Computed values

SrRh2Ga2B (P4/mmm)
functional: r2SCAN meta-GGA
C$_{abs}$/V of a small sphere in water (400–700 nm): 17 μm²/μm³
C$_{abs}$/V of a small sphere in water (700–1350 nm): 6.8 μm²/μm³